DFT results

compound & space group & system & functional & remark & result \\
\hline
NiSi & Pnma & MnP-type structure, axes b < a < c, in compression along [010], other stresses relaxed & r2SCAN meta-GGA & - & energy increase ΔE over the unstrained state at 6% compressive strain 9.3 meV/atom \\
non-crystalline Zn$_2$SiO$_4$ & - & reaction Si-O + H2O → Si-OH + H-O of one molecule with one Si-O bond, single typical site, bond length 1.65 Å, target Si coordination: 4 O, leaving O coordination: 1 Si and 2 Zn, angles to the bond at O: 117°, 134° & transition-state theory on r²SCAN+rVV10 & not checked against measurements; a learned potential made the glass; other bonds change too; the highest of 2 saddles; includes the molecule's move from another atom, where it may react more easily; rough, as the saddle's unstable mode wasn't resolved; no tunnelling or back reaction & log10 of the pre-exponential factor in s⁻¹ at 25 °C, including the zero-point contribution 12.9; log10 of the pre-exponential factor in s⁻¹ at 400 °C, including the zero-point contribution 13.0; log10 of the pre-exponential factor in s⁻¹ at 900 °C, including the zero-point contribution 13.1 \\
polar orthorhombic (Pca21) ZrO2 with Gd on 6.25% of the cation sites, Si on 3.12% of the cation sites and compensating vacancies on 1.56% of the O sites & - & stress-free, one quasi-random Zr29Gd2SiO63 cell, single domain, axis 1 the long one and 3 along the polarization as counted from fluorite & DFT-LDA & not checked against measurements & C44 68 GPa; C55 65 GPa; C66 103 GPa \\
gas-phase reaction SiH$_2$I$_2$ + CH$_3$OH → SiH$_2$IOCH$_3$ + HI & - & - & PW6B95-D3(BJ)//ωB97X-D3(BJ) & - & ΔH$_r$(T = 298 K) -24.3 kJ mol⁻¹ \\
β-ZrF$_4$ (100) surface & - & reaction ZrH* + F* + H2(g) → ZrH2* + HF(g) at a top Zr atom (originally bonded to 6 F), 1.54 nm² supercell & RPBE//r²SCAN+rVV10 & not checked against measurements & reaction energy of ligand uptake 1.92 eV \\
bare Ru(0001) slab & - & C atom (in C8H20N2Si; bonded to 2 H, N and C; one of 4 alike) of reacted SiH2(NEt2)2 (split into C8H20N2Si (on Ru) and 2 × H (on Ru)), areal coverage of 0.63 per square nanometer & r²SCAN on r²SCAN+rVV10 geometries & other products may be lower & ground-state partial charge on C from Bader analysis 0.38 e; Q$_{Bader}$ of C (final state, incl. core-hole charge) -0.73 e; Bader electrons gained by the adsorbate upon core-hole creation (overestimates the charge transfer) 0.51; full span of initial-state C 1s XPS shifts within the set of like atoms (highest − lowest) 0.22 eV \\
a-InZnO (In:Zn = 5:1) & - & O atom (bonded to 3 In and 1 Zn; 2.26 Å from the defect) at interstitial H (charge -1; as a hydroxyl; nearest metals In at 2.4 Å, In at 2.7 Å, In at 2.7 Å, In at 2.7 Å and In at 2.8 Å) & r2SCAN meta-GGA & such values missed their lab check; a learned potential made the glass; it may ionize in a larger cell; metals trap two of the electrons, and in HSE06 such forms are almost never as stable as charge +1; the sign means little, as η is near 1 & nuclear quadrupole coupling constant C_Q of ¹⁷O 1.94 MHz; quadrupolar asymmetry 0.99 \\
a-GaZnO (Ga:Zn = 1:5) & - & Zn atom (bonded to 4 O at 1.93 to 1.97 Å), quenched sample no. 2, free of defects & HSE06 on r²SCAN geometries & such values missed their lab check; a learned potential made the glass & ⁶⁷Zn quadrupolar coupling constant C_Q -6.9 MHz \\
N on O's site in a stack of monoclinic HfO2(010) between W(110) electrodes with 5.6 more O per nm² & - & 1.7 Å from the electrode's outer plane at interface 1, at a site bonded to 2 Hf + 2 W, 9.4×10¹³ per cm² & DFT (PBEsol) & one site in one model & defect-to-electrode electron transfer (Bader charge analysis) -0.28; net Bader charge of the N atom -1.51 e \\
Si₂Ge≡Si• defect at the SiO$_2$/Si$_{0.5}$Ge$_{0.5}$(001) interface, Si$_{0.5}$Ge$_{0.5}$ pseudomorphic to Si & - & Si$_{0.5}$Ge$_{0.5}$ side of interface 2, d = 0.8 Å & HSE06 hybrid DFT & one site in one model; this method failed its lab check on Si and SiC & defect effective U parameter centered on charge state 0 0.85 eV \\
o-ZrO$_2$ (Pca2₁, polar) & - & lattice-matched to the polar phase's (111) plane under +2% biaxial strain, in its own preferred orientation by energy & r²SCAN+rVV10 & not checked against measurements & total energy relative to the ferroelectric orthorhombic (Pca2_1) film 0.0 meV per formula unit \\
OH on unpassivated, bare Mo(110) & - & associative (non-dissociative) adsorption at 0.89 nm⁻² & r²SCAN+rVV10 & this method missed its lab check & adsorption energy (negative if bound) -4.50 eV \\
the aqueous equilibrium [Co(H2O)6]³⁺ + HO2⁻ ⇌ [Co(HO2)(H2O)5]²⁺ + H2O & - & ligand, in any protonation state: peroxide & ωB97M-V/SMD//B3LYP-D4 with no outer waters & this method missed its lab check; the method's mean absolute error on like measurements is 8.1 log units; a ligand is largely a radical, so the oxidation state is only formal & log K for binding at 25 °C 40.1; Δ$_r$G⦵(25 °C) -229.0 kJ mol⁻¹ \\
4H-SiC & P63mc & F on C's site next to interstitial N, 4H polytype, charge +1, spin 1/2, on the hexagonal site of C, about Cs symmetry, nucleus: F with 1 Si at 1.62 Å, part of the defect, 1.96 Å from the atom with the most spin & DD-PBE0 on HSE06 geometries & a lower, rearranged state exists & a$_{iso}$(¹⁹F) 506 MHz; b(¹⁹F) in A∥ = a + 2b 173 MHz; Voronoi atomic spin population ρ 0.087 electrons \\
amorphous InGaZnO_x (In/Ga/Zn molar ratio 10/1/1) & - & O atom (bonded to 4 In; 3.05 Å from the defect) at an O vacancy (charge +2; the missing O was bonded to 3 In; nearest metals In at 2.3 Å, In at 2.5 Å, In at 3.0 Å, In at 3.2 Å and In at 3.5 Å) & LAK on r²SCAN geometries & such values missed their lab check; a learned potential made the glass & nuclear quadrupole coupling constant C_Q of ¹⁷O -1.14 MHz \\
the gas-phase dissociative electron attachment e⁻ + WH4 → WH3 + H⁻ & - & - & PBE0-D3(BJ)//ωB97X-D3(BJ) & not checked against measurements & thermochemical reaction threshold ΔE(0 K) 2.24 eV \\